Simulation summary

InGe6Te8 (space group R-3) by DFT (LDA) -> DOS near EF (about ±0.4 eV) 0.371 states/eV per atom
Co9WTa2, slab model of the (0001) surface, t_film ≈ 12 Å, surface ∥ parent {111}_cubic by OFR2 -> E_vac − EF 4.98 eV
Sn4AgPd (space group P4/mmm), (101) facet, 11.4 Å thin film by DFT-r2SCAN (remark: doubtful) -> DOS near EF (about ±0.2 eV) 0.430 states/eV per atom
CaCoGa4 (space group P21/m), Ni substituting for Co, 1 in 4 by DFT-r2SCAN -> unit-cell edge length a 4.067 Å, lattice constant b 6.506 Å, unit cell dimension c 8.020 Å, mean distance between the dopant and its 7 nearest neighbours 2.440 Å, change in cell volume per atom -0.014 %
Nb10Ti (space group C2/m), tantalum atom occupying a niobium lattice site (site 1 of 5), substitution level 1/30 by DFT-PBEsol -> DOS near EF (about ±0.4 eV) 1.439 states/eV per atom
Ti3Cu2O8 (space group C2/m), niobium atom occupying a titanium lattice site (site 1 of 2), substitution level 1/6 by PBEsol+DMFT (remark: not the ground state; doubtful: the run may have ended in a false, metastable or unconverged electronic or spin state) -> largest persistent d-electron local moment in the paramagnet 0.886 μB, highest instantaneous on-site magnetic moment of the d electrons 0.984 μB
Sn2MgO3 (space group Pmm2), freestanding sheet, 2 layers thick by rVV10 (remark: doubtful) -> E_vac − E_VBM 3.77 eV
Zn3BeTe2S2 (space group Cmm2) by DFT-PBEsol -> polycrystalline transverse sound velocity 2.537 km s⁻¹, Debye temperature ΘD from the average sound velocity 301.0 K
MnCoCaGe2 (space group I-4m2), neutral germanium antisite on the manganese site, 25-atom host supercell by DFT-r2SCAN -> mean radial shift ⟨Δr⟩ of the defect's first neighbours (negative if inward) 0.050 Å, largest displacement of a host atom 0.100 Å
SbVO4 (space group Pbcn) by DFT-r2SCAN (remark: doubtful: two programs disagree under PBEsol) -> CBM effective mass 1.64 m_e
TaHfSe2Te2 (space group P2/m), bismuth atom occupying a hafnium lattice site, substitution level 1/4 by optB86b-vdW -> DOS near EF (about ±0.4 eV) 0.423 states/eV per atom
Bi4As4Se8TeS3 (space group Pm) by rev-vdW-DF2 -> mean bond length at the Te site for 6-fold coordination 3.077 Å, mean bond length at the S site for 6-fold coordination 2.899 Å
CrAsTe (space group Pca2_1), (100) facet, 12.6 Å thin film by DFT (LDA) -> EA 4.87 eV
LaYPd5Ga2 (space group P4/mmm) by optB88-vdW -> DOS near EF (about ±0.4 eV) 0.513 states/eV per atom
monazite-type strontium selenate, (001) facet, 6.9 Å thin film by DFT-PBEsol -> EA 3.79 eV
BeZn3O4 (space group Pmn21), In substituting for Zn (site 1 of 2), 1 in 12 by DFT-PBEsol -> substitutional energy 1.27 eV
Ag2S3 (space group Fdd2) by vdW-DF2 -> computed VBM–CBM gap 0.76 eV
plumboselite (Pb3SeO5), indium atom occupying a selenium lattice site, substitution level 1/4 by MACE-MPA-0 (machine-learned potential) (remark: doubtful: it includes the strain energy of another functional's geometry) -> substitutional energy 0.37 eV
Mn2PbBr6 (space group C2/m), freestanding sheet, 2 layers thick by rVV10 (remark: doubtful: the k-points may have missed a band edge, or a crossing of bands) -> CBM effective mass 1.74 m_e
Al3InSb4 (space group I-42m) by DFT-HSE06 -> unit-cell edge length a 6.260 Å, unit cell dimension c 12.51 Å
V2SeS3N6Cl4 (space group P1) by PET-OMat-S+D3(BJ) (machine-learned potential) -> Hill shear modulus 7.24 GPa, Hill-averaged Young's modulus 18.28 GPa, highest phonon frequency at q = 0 for the cell used in the calculation 991.1 cm^-1, ΔE_mix vs. P-1 VS2N3Cl2 and P-1 VSe2N3Cl2 -2.243 meV per atom, Poisson's ratio (Voigt–Reuss–Hill average) 0.262
Ca8Mg2Rh (space group C2/m), (001) surface, 20.1 Å film by DFT-r2SCAN -> surface energy γ 0.53 J/m2
ZnHgCd2S4 (space group P1) by DFT-r2SCAN -> unit-cell edge length a 4.056 Å, lattice constant b 7.062 Å, unit cell dimension c 7.082 Å
Mo2NbSSe5, neutral sulfur antisite on the selenium site (site 2 of 5) in a sheet, 27-atom host supercell by rev-vdW-DF2 -> DOS near EF (about ±0.4 eV) 0.383 states/eV per atom
CsPo (space group P63/mmc), (11-20) surface, 12.4 Å film by HSEsol -> computed VBM–CBM gap 0.00 eV
AgAuPt2Sc4 (space group R-3m), (11-20) facet, 9.3 Å thin film by r2SCAN+SOC (remark: doubtful: it includes the strain energy of another functional's geometry) -> surface energy γ 1.25 J/m2
B5P2As2Sb (space group R3m), Bi substituting for As (site 2 of 2), 1 in 6 by DFT-PBEsol -> computed widest gap in the density of states around EF 0.292 eV, computed electronic gap between occupied and empty levels 0.292 eV
Cu7Pt3Co2 (space group Cmmm) by MACE-MPA-0 (machine-learned potential) -> polycrystalline transverse sound velocity 2.278 km s⁻¹, Debye temperature ΘD from the average sound velocity 324.3 K
MoNb4Ge3 (space group I4/mcm), (101) facet, 6.8 Å thin film by DFT-HSE06 -> computed VBM–CBM gap 0.00 eV
TiAl2MgO6 (space group R3), phosphorus atom occupying an oxygen lattice site (site 1 of 2), substitution level 1/24 by DFT-HSE06 -> unit-cell edge length a 4.972 Å, unit cell dimension c 13.55 Å, mean distance between the dopant and its 4 nearest neighbours 2.295 Å, change in cell volume per atom 5.098 %
Pb7S3SeTe3 (space group Cm), neutral Te vacancy (site 1 of 3), 42-atom cell, from the pure elements by DFT-r2SCAN -> formation energy E_f 2.17 eV
Cu5NiPt2 (space group R3m), (11-20) facet, 3.9 Å thin film by optB88-vdW -> E_vac − EF 4.81 eV